[r2SCAN+rVV10] K3Gd3P4S16 (C2/c): other spins edge below the valence band top = 0.04 eV, other spins edge above the conduction band bottom = 0.07 eV
[r2SCAN meta-GGA] LiCuF5 (C2/c): largest spin moment within a sphere = 0.39 μB, mean spin splitting in the top 1 eV of filled states = 0.007 eV, mean spin splitting in the bottom 1 eV of empty states = 0.008 eV, best other order less best altermagnet = -0.1 meV per magnetic atom
[r2SCAN+rVV10] KBaYBr6 (P-31c): mean Bader charge (K) = 0.86 e, mean Bader charge (Ba) = 1.58 e, mean Bader charge (Y) = 2.10 e, mean Bader charge (Br) = -0.76 e
[r2SCAN meta-GGA] MgVIr2 (P4/mmm): mean field temperature = 290 K, Curie Weiss temperature = 289 K
[r2SCAN meta-GGA] Sc4Rh2AgIn (R-3m): shear modulus = 31.3 GPa, Young's modulus = 85.9 GPa, Poisson ratio = 0.37, density = 6.74 g/cm³, hydrostatic bulk modulus = 112 GPa, universal anisotropy index = 0.20
[r2SCAN meta-GGA] Zr2W4Al3C3 (C2/c): electrons per atom (filled shells, Zr 4d) = 3.0, band centre from the Fermi level (filled shells, Zr 4d) = -2.90 eV, electrons per atom (filled shells, W 5d) = 4.9, band centre from the Fermi level (filled shells, W 5d) = -3.65 eV, electrons per atom (filled shells, Al 3p) = 2.4, band centre from the Fermi level (filled shells, Al 3p) = -3.67 eV
[r2SCAN+U] SrNpVO6 (P312): quadrupole coupling size (V) = 12.3 MHz, highest NQR line (V) = 2.63 MHz, field gradient Vzz (O) = -2.35 ×10²¹ V/m², field gradient's asymmetry (O) = 0.82, quadrupole coupling size (O) = 1.45 MHz, highest NQR line (O) = 0.397 MHz
[r2SCAN+U] RbCrF5 (Pmc2_1): Curie Weiss temperature = -14 K